Q: What does DFT (r2SCAN) give for Na2ZnGeO4 (#7)?
A: The mass density is 3.89 g/cm3, the formation energy ΔEcp relative to the most competing phases is -20 meV atom⁻¹ and the cohesive energy of the solid is 4.25 eV/atom.

Task: estimate the r2SCAN+rVV10 result for rocksalt lead selenide (#225).
Answer: mass density 8.21 g/cm3, formation energy ΔEcp relative to the most competing phases -358 meV atom⁻¹ and cohesive energy of the solid 3.57 eV/atom
When it is measured, the density is 8.1 g/cm³ (clausthalite, cubic, single crystal) and the cohesive energy is 523 kJ/mol (heats of formation).

Task: estimate the DFT (r2SCAN) result for Y2TiO5 (#36).
Answer: mass density 4.36 g/cm3, formation energy ΔEcp relative to the most competing phases 118 meV atom⁻¹ and cohesive energy of the solid 7.00 eV/atom

Q: What does DFT (r2SCAN) give for BaCd2O3 (#59)?
A: The mass density is 7.07 g/cm3, the formation energy ΔEcp relative to the most competing phases is 18 meV atom⁻¹ and the cohesive energy of the solid is 3.89 eV/atom.

Task: estimate the r2SCAN+rVV10 result for CsCl-type SrTe (Pm-3m).
Answer: mass density 5.37 g/cm3, formation energy ΔEcp relative to the most competing phases 250 meV atom⁻¹ and cohesive energy of the solid 4.01 eV/atom
As measured, SrTe (Fm-3m) has a cohesive energy of 165 kcal/mol. As measured, SrTe (rock-salt, Fm-3m) has a density of 4.83 g/cm³.

Task: estimate the DFT (r2SCAN) result for Y16Hf15SbO56 (#166).
Answer: mass density 7.46 g/cm3, formation energy ΔEcp relative to the most competing phases 49 meV atom⁻¹, cohesive energy of the solid 7.42 eV/atom and density of states at the Fermi level 0.06 per eV per atom

Task: estimate the DFT (r2SCAN) result for In2SbAs (#115).
Answer: mass density 5.57 g/cm3, formation energy ΔEcp relative to the most competing phases 25 meV atom⁻¹, cohesive energy of the solid 2.85 eV/atom and density of states at the Fermi level 0.00 per eV per atom

Task: estimate the r2SCAN+rVV10 result for PtGeSe (#29).
Answer: mass density 10.45 g/cm3, formation energy ΔEcp relative to the most competing phases -201 meV atom⁻¹ and cohesive energy of the solid 4.92 eV/atom
In the lab, it shows a density of 10.57 g/cm³ (X-ray density).

Q: What does r2SCAN+rVV10 give for Na2VF5 (#14)?
A: The mass density is 3.21 g/cm3, the formation energy ΔEcp relative to the most competing phases is 0 meV atom⁻¹ and the cohesive energy of the solid is 4.66 eV/atom.

Task: estimate the r2SCAN+rVV10 result for MgHg2ZnTe4 (#121).
Answer: mass density 6.37 g/cm3, formation energy ΔEcp relative to the most competing phases 14 meV atom⁻¹ and cohesive energy of the solid 2.33 eV/atom

Q: What does DFT (r2SCAN) give for ScTa3O9 (#15)?
A: The mass density is 5.21 g/cm3, the formation energy ΔEcp relative to the most competing phases is 210 meV atom⁻¹ and the cohesive energy of the solid is 7.17 eV/atom.

Q: What does DFT (r2SCAN) give for Co11ZnGa24 (#139)?
A: The mass density is 7.41 g/cm3, the formation energy ΔEcp relative to the most competing phases is 37 meV atom⁻¹, the cohesive energy of the solid is 3.54 eV/atom and the density of states at the Fermi level is 0.48 per eV per atom.

Q: What does DFT (r2SCAN) give for Nb5Ir7 (#25)?
A: The mass density is 16.07 g/cm3, the formation energy ΔEcp relative to the most competing phases is 96 meV atom⁻¹, the cohesive energy of the solid is 7.36 eV/atom and the density of states at the Fermi level is 0.88 per eV per atom.

Task: estimate the DFT (r2SCAN) result for SmFe4Al8 (#139).
Answer: mass density 5.10 g/cm3, formation energy ΔEcp relative to the most competing phases -26 meV atom⁻¹ and density of states at the Fermi level 0.51 per eV per atom

Task: estimate the DFT (r2SCAN) result for Ag2MgSnS4 (P-42m).
Answer: mass density 4.24 g/cm3, formation energy ΔEcp relative to the most competing phases 22 meV atom⁻¹ and cohesive energy of the solid 3.47 eV/atom

Q: What does DFT (r2SCAN) give for MgCdZn2S4 (#121)?
A: The mass density is 3.80 g/cm3, the formation energy ΔEcp relative to the most competing phases is 23 meV atom⁻¹ and the cohesive energy of the solid is 3.27 eV/atom.